We ran DFT (PBEsol) on the band of the bend of SiH bonded to two Ge and Si (2 modes per cell) at the reacting site after the step SiH4(g) → SiH3* + H* (at the two atoms of one dimer (bare Si and bare Si)) on clean Si0.25Ge0.75(001)-2×1 (2.5 nm² cell) (remark: the product may have lower forms) and found that its harmonic wavenumber (intensity-weighted mean) is 574 cm-1.
We ran r2SCAN+rVV10 on near-interface oxygen vacancy in a-Al₂O₃/a-InGa₃Zn₂O₈ (2.3 Å into the amorphous InGa3Zn2O8 from interface 2, total charge 0, reaction: the O vacancy + H2 → 2 H on its cations) (remark: one path at one site in one model; not checked against measurements) and found that its energy of the final state relative to the neutral site alone and H2 in the gas is -0.14 eV.
We ran ωB97M-V/C-PCM//B3LYP-D4 on the cleavage of the Ge–Si bond by HCl in water for the GeH₂(SiH₃)-SiH₃ cluster model of SiGe (3 further explicit waters, etchant at 1 mol/L, its parts already together, direct path with no adduct) (remark: this method missed its lab check) and found that its Gibbs energy of the reactant complex relative to the separated reactants (25 °C) is 37.6 kJ/mol, its Gibbs energy of the transition state relative to the separated reactants (Ge-Cl forms, Ge-Si breaks and H transfer, 25 °C) is 162.2 kJ/mol and its Gibbs energy of the product complex relative to the separated reactants (25 °C) is 1.6 kJ/mol.
We ran LAK on r2SCAN geometries on a Ga atom (bonded to 3 O; to 4 O without the defect; 1.73 Å from the defect) at an O vacancy (charge 0; the missing O was bonded to 2 Ga and 1 Zn; nearest metals Zn at 1.3 Å, Ga at 1.6 Å, Ga at 1.7 Å, Ga at 3.5 Å and In at 3.8 Å) in amorphous InGaZnO4 of low density (4.75 g/cm³) (remark: such values missed their lab check; a learned potential made the glass) and found that its quadrupole coupling C_Q of ⁷¹Ga is 14.0 MHz.